Relaxed structures from a DFT study of an extra Ar atom in amorphous TiSi

They can include metastable forms, forms that only their symmetry keeps from distorting, and reference structures, such as a clean host or a free molecule. Many lattices were held, and may come from another functional. Learned potentials proposed many of the starting structures, and made any amorphous part.

A cell of the glass after its guest was taken out (54 Si and 54 Ti atoms), relaxed in r2SCAN:
108
Lattice="11.7049 -0.2435 0.2942 -0.2384 11.8014 0.0396 0.2898 0.0409 11.7197" pbc="T T T"
Si 2.195 2.236 0.238
Ti 4.181 3.866 0.336
Si 8.822 2.782 0.571
Si 0.976 7.198 0.653
Ti 9.653 0.446 0.82
Si 11.469 2.621 0.755
Ti 10.512 4.972 0.787
Si 5.139 6.297 0.965
Si 2.755 5.706 1.145
Ti 10.075 7.887 1.202
Si 3.095 10.909 1.236
Si 5.392 10.082 1.254
Ti 0.786 0.626 1.547
Ti 7.139 4.557 1.481
Ti 3.547 8.226 1.533
Si 5.736 2.358 1.688
Ti 1.032 9.47 2.019
Si 10.414 10.266 2.015
Si 3.48 1.835 2.21
Ti 1.56 3.597 2.346
Ti 7.792 10.479 2.26
Si 7.87 8.053 2.371
Ti 7.757 1.476 2.744
Ti 10.021 2.886 2.905
Ti 5.282 0.093 2.957
Ti 9.049 6.002 3.129
Ti 4.221 5.862 3.274
Si 6.618 6.294 3.326
Ti 1.658 6.458 3.293
Si 9.837 0.194 3.51
Si 11.294 4.967 3.472
Si 11.204 7.505 3.531
Ti 5.743 8.821 3.558
Si 3.032 10.371 3.587
Si 0.229 1.718 3.736
Si 0.175 11.049 3.728
Si 7.646 3.891 3.902
Ti 5.001 3.018 3.996
Si 3.304 8.1 4.145
Ti 9.507 9.248 4.385
Ti 2.693 1.243 4.61
Si 2.766 4.17 4.615
Si 6.987 10.721 4.73
Si 6.53 1.152 4.951
Ti 1.114 9.049 4.975
Si 9.576 4.391 5.11
Ti 0.313 3.719 5.197
Ti 9.2 1.802 5.582
Si 4.926 4.971 5.58
Si 4.964 7.421 5.65
Ti 4.421 10.76 5.736
Ti 7.543 6.139 5.809
Ti 10.936 6.486 5.831
Ti 2.588 6.352 5.952
Ti 11.342 -0.009 6.099
Ti 6.799 3.342 6.249
Si 4.81 1.652 6.427
Si 8.766 10.495 6.532
Si 1.596 1.85 6.741
Si 9.044 8.045 6.658
Ti 6.657 8.884 6.672
Si 1.717 10.86 6.706
Si 0.974 7.797 7.228
Ti 7.069 0.372 7.273
Ti 3.365 3.671 7.275
Si 11.02 2.203 7.468
Ti 9.793 4.477 7.577
Ti 0.738 4.735 7.659
Ti 5.23 6.095 7.797
Ti 3.478 8.532 7.831
Si 9.624 0.289 8.126
Si 8.399 2.477 8.136
Ti 10.782 9.441 8.146
Si 5.248 10.275 8.12
Si 7.351 4.83 8.164
Ti 3.655 0.321 8.275
Si 10.646 6.712 8.437
Ti 0.514 0.255 8.495
Si 2.682 6.12 8.534
Ti 8.155 7.084 8.837
Ti 5.894 2.723 8.882
Si 1.528 2.437 9.042
Si 1.642 9.935 9.038
Ti 7.752 9.992 9.064
Si 5.834 8.098 9.256
Si 6.085 0.117 9.576
Si 4.266 4.673 9.609
Ti 0.782 7.479 9.843
Si 3.663 2.36 9.952
Ti 10.695 2.468 9.991
Si 11.061 5.03 10.007
Ti 8.645 4.165 10.235
Si 9.844 11.149 10.248
Ti 8.205 1.17 10.297
Ti 6.441 5.604 10.505
Si 9.645 8.552 10.452
Ti 1.764 4.509 10.581
Ti 4.574 9.952 10.638
Ti 3.808 7 10.652
Ti 2.297 11.698 10.842
Si 0.294 0.878 10.864
Si 6.718 3.023 11.268
Si 2.316 9.103 11.292
Ti 11.662 9.87 11.348
Si 7.498 10.795 11.49
Ti 5.035 0.932 11.643
Si 8.803 6.346 11.552
Ti 6.974 8.299 11.645

A cell of the glass after its guest was taken out (54 Si and 54 Ti atoms), relaxed in r2SCAN:
108
Lattice="11.7049 -0.2435 0.2942 -0.2384 11.8014 0.0396 0.2898 0.0409 11.7197" pbc="T T T"
Ti 4.793 1.006 0.225
Si 8.794 2.539 0.544
Ti 4.218 3.994 0.453
Ti 10.293 4.706 0.725
Si 5.294 6.333 0.848
Si 11.447 2.429 0.855
Si 3.185 10.692 0.949
Ti 10.009 0.325 1.075
Si 0.558 6.304 1.096
Ti 10.111 7.665 1.212
Ti 7.252 4.832 1.408
Si 2.916 6.004 1.373
Si 5.629 10.451 1.43
Ti 1.482 0.335 1.47
Ti 4.093 8.392 1.546
Ti 1.294 8.793 1.789
Si 5.855 2.56 2.031
Si 3.387 2.137 2.118
Si 10.834 10.033 2.072
Ti 7.465 0.519 2.177
Ti 1.369 3.751 2.22
Si 6.804 7.623 2.217
Ti 8.265 9.762 2.434
Ti 9.436 2.8 2.982
Ti 4.847 0.388 3.184
Ti 8.786 6.271 3.346
Si 11.553 1.295 3.396
Si 10.951 4.88 3.378
Ti 5.01 6.238 3.39
Si 2.845 10.279 3.41
Si 11.292 7.279 3.542
Ti 1.648 6.078 3.613
Si 0.509 10.932 3.672
Si 9.537 -0.075 3.765
Ti 5.507 9.26 3.769
Ti 4.469 3.446 3.998
Si 6.934 4.542 3.995
Si 3.281 7.992 4.013
Ti 2.271 1.231 4.286
Si 6.785 1.928 4.267
Si 7.778 8.324 4.454
Ti 10.175 9.269 4.557
Si 6.695 11.265 4.769
Si 2.173 3.933 4.996
Ti 1.162 8.801 5.027
Si 9.123 4.354 5.148
Ti 11.445 3.133 5.224
Si 4.728 1.449 5.674
Ti 8.981 1.703 5.716
Si 5.107 5.153 5.659
Ti 4.11 10.577 5.733
Si 4.929 7.624 5.779
Ti 11.267 0.036 5.899
Ti 7.457 6.239 5.928
Ti 10.814 6.369 5.872
Ti 2.801 6.265 6.015
Ti 6.663 3.316 6.335
Si 8.745 10.649 6.4
Si 1.517 2.026 6.534
Si 9.034 8.183 6.594
Ti 6.63 9.151 6.628
Si 1.547 10.844 6.558
Ti 6.911 0.451 7.219
Ti 3.626 3.602 7.246
Si 1.05 7.646 7.341
Ti 0.832 4.609 7.387
Si 10.963 2.119 7.47
Ti 9.802 4.38 7.564
Ti 3.511 0.61 7.775
Ti 5.22 6.121 7.917
Ti 3.477 8.511 8.107
Ti 10.763 9.422 8.128
Si 5.121 10.41 8.149
Si 9.583 0.218 8.166
Si 8.361 2.405 8.202
Si 7.408 4.872 8.17
Ti 0.532 0.291 8.418
Si 10.738 6.632 8.509
Si 2.643 6.051 8.603
Ti 8.271 7.151 8.725
Si 1.623 2.472 8.929
Si 1.463 9.843 8.907
Ti 6.027 2.962 9.111
Ti 7.767 10.061 9.15
Si 5.928 8.15 9.228
Si 5.584 0.452 9.513
Si 4.238 4.666 9.711
Si 3.819 2.253 9.802
Si 11.106 4.856 9.937
Ti 10.74 2.296 10.062
Ti 0.773 7.371 10.139
Ti 8.67 4.034 10.243
Ti 8.049 0.992 10.343
Si 9.984 11.252 10.334
Ti 6.509 5.59 10.437
Ti 2.659 11.679 10.409
Si 9.681 8.583 10.487
Ti 1.71 4.524 10.679
Ti 3.955 6.99 10.691
Ti 5.04 10.022 10.773
Si 0.591 0.79 10.882
Si 2.621 9.1 10.977
Ti 0.108 10.057 11.062
Si 8.914 6.321 11.292
Si 6.768 3.005 11.488
Ti 7.166 8.272 11.502
Si 2.547 2.317 11.772
Si 7.899 10.692 11.773
